trigonal titanium molybdenum nitride Ti5MoN6 in P-3m1; SevenNet-l3i5 (machine-learned potential); energy of formation -1.49 eV per atom
K3Bi3Te2SSe3 in Cm; HSE06; calculated band gap 1.66 eV